DFT results

HSE06 run on GaB2P3 (Imm2), (100) surface, 10.1 Å film finished: electron affinity χ = 4.57 eV
LDA run on hexagonal Ca-Mg compound Ca3Mg4(10-10) surface (P63/m, #176), 8.1 Å slab (remark: doubtful: it includes the strain energy of another functional's geometry) finished: surface energy per unit area = 0.66 J m-2
HSE06 run on cubic U-Ag-Cu compound UAgCu4 (F-43m, #216), Zr_U, sublattice concentration 1/4 (remark: not the ground state; doubtful: it includes the strain energy of another functional's geometry) finished: substitution energy E_sub = -2.89 eV
r2SCAN+D4 run on monoclinic lithium calcium gallium nitride LiCaGaN2(010) surface (P21/c, #14), 10.3 Å slab finished: electron affinity χ = 1.85 eV